DFT results

At the DFT-r2SCAN level, hexagonal LaVSn$_3$ [#194] shows a sizes of spin moments (with spin-orbit coupling, V) of 2.01 μB.
At the r²SCAN+rVV10 level, orthorhombic Rb$_2$AgCdBr$_5$ [#36] shows a volume of 31.7 Å³/atom.